{"compound": "zinc oxide", "space_group": "P6_3mc, no. 186", "system": "B4 structure, tensile axis ∥ [0001], uniaxial stress state", "method": "r2SCAN", "d(Zn–O) of the most stretched bond at tensile strain ε = 12.5% [Å]": 2.075, "d(Zn–O) of the most stretched bond at tensile strain ε = 15% [Å]": 2.122, "d(Zn–O) of the most stretched bond at tensile strain ε = 16.6% [Å]": 2.184, "d(Zn–O) of the most stretched bond at tensile strain ε = 17.5% [Å]": 2.235, "d(Zn–O) of the most stretched bond at tensile strain ε = 18.1% [Å]": 2.271, "d(Zn–O) of the most stretched bond at tensile strain ε = 18.8% [Å]": 2.364}